Computed values

Task: estimate the detailed balance with unit sticking on rev-vdW-DF2 result for the MoO₂Cl₂ adsorbate on Mo(110) (remark: this method missed its lab check on binding energies).
Answer: base-10 logarithm of the desorption rate constant in s⁻¹ at 200 °C -34.4, base-10 logarithm of the desorption rate constant in s⁻¹ at 300 °C -25.3 and base-10 logarithm of the desorption rate constant in s⁻¹ at 400 °C -18.9